Computed values

## Sc5CuS8 in F-43m
PBEsol results
remark: doubtful
static ε<sub>r</sub>: 17

## YSeF in P4/nmm
LDA results
remark: doubtful
static ε<sub>r</sub>: 16

## Mg2Cd2STeSe2 in Amm2
r2SCAN results
static ε<sub>r</sub>: 8

## Ba<sub>3</sub>Ga<sub>2</sub>WO<sub>9</sub> in P-3m1
PBEsol results
static ε<sub>r</sub>: 39